First-principles data

| compound | space group | method | remark | magnetization M [μB per atom] |
|---|---|---|---|---|
| La₂Mn₂Ge₂N | C2/m, no. 12 | r2SCAN | - | 0.00 |
| DyZrSb | I4/mmm | r2SCAN | 4f moments left out; the magnetic order is undecided | 0.07 |